Nb$_{2}$W$_{2}$S$_{5}$Se$_{3}$ [Pm, monoclinic] was studied in r2SCAN+D3(BJ), where its density of states within about 0.4 eV of the Fermi energy equals 0.472 states/eV per atom.